The band of the twist of SiH2 bonded to C and Cl (one mode per cell) at the reacting site after the step SiH2Cl2(g) → SiH2Cl* + Cl* (at the two atoms of one dimer (bare Si and bare C)) on otherwise H-covered Si(001)-2×1 (2.4 nm² cell) was studied in r2SCAN+rVV10 (remark: not checked against measurements; the product may have lower forms), where its surface-normal component of the infrared intensity per cell equals 0.2 km/mol. The band of the symmetric Si-C stretch of CH3 bonded to Si (mixed with the symmetric Si-O stretch of O bonded to two Si; one mode per cell) at the reacting site before the step O-SiMe3* + SiH2Cl2 → O-SiH2Cl* + SiMe3Cl (earlier: SiMe3(NMe2) binds at O-H and loses NMe2 as HNMe2) on hydroxylated (101) face of α-cristobalite SiO2 with 4.9 OH nm⁻² present as single silanols (1.6 nm² cell) was studied in PBEsol (remark: not checked against measurements; less sure, as it couples to atoms that were held), where its surface-normal component of the infrared intensity per cell equals 5.6 km/mol.